DFT results

## ordered In$_{0.6}$Al$_{0.4}$As$_{0.4}$Sb$_{0.6}$ in R3m, (0001) in-plane biaxial strain of +1%
GGA-PBE results
energy relative to the unstrained cell: 1.791 meV/atom
mean in-plane stress, positive in tension: 0.921 GPa